First-principles data

With DFT (LDA), we obtain for ordered Zr₀.₂₅Ti₀.₇₅Se₂ (space group P3̄m1, trigonal) (remark: doubtful: it includes the strain energy of another functional's geometry) a mixing enthalpy with respect to P3̄m1 TiSe₂ and P3̄m1 ZrSe₂ of 17.08 meV per atom.